DFT results

At the DFT (r2SCAN) level, zirconium nitride (Zr2N) [P42/mnm] shows a spin polarisation of the current, negative for the minority spin of 0.0 %. At the DFT (r2SCAN) level, NbOI2 [C2] shows a volume of 28.6 Å³ per atom. According to DFT (r2SCAN), Zn2SeBr2 [Cmc21] has a mean electron mass of 0.25 electron masses. At the DFT (r2SCAN) level, Sc2BC2 [I4/mmm] shows a volume of 11.8 Å³ per atom. At the hybrid DFT (HSE06) level, ordered Mg0.5Cd0.5Cl2 [R-3m] shows a calculated band gap of 5.42 eV. At the r2SCAN+rVV10 level, AgHg2TaF6 [P-31m] shows an energy of formation of -2.41 eV per atom. At the r2SCAN+rVV10 level, chalcopyrite-type ZnSnP2 shows an energy of formation of -0.27 eV per atom. Measurements on it find a formation enthalpy of -86.6 kJ/mol. According to DFT (PBEsol), AuCu3-type YPt3 has a phonon-limited resistivity at 300 K along the best direction of 14.06 μΩ cm, a ratio of the highest to the lowest resistivity by direction of 1.00, a phonon-limited resistivity at 77 K by Ziman's formula of 2.69 μΩ cm, a rise of the phonon-limited resistivity with temperature at 300 K of 0.35 % per K, a Drude lifetime of the electrons at 300 K of 14.0 fs and a plasma energy in PBEsol of 4.99 eV.